Computed values

crystal  space group  system  method  difference in optical absorption threshold between polarizations [eV]  abs. coeff. (589 nm) [per μm]  photovoltaic efficiency limit for an absorber thickness of 500 nm [%]  independent-particle electronic dielectric constant
Mg$_{5}$Cd$_{24}$SnSe$_{30}$  C2, #5  gap: own, wavelength: 589, thickness: 500  r²SCAN with independent particles and HSEsol's gap  0.00  3.24  19.6  6.15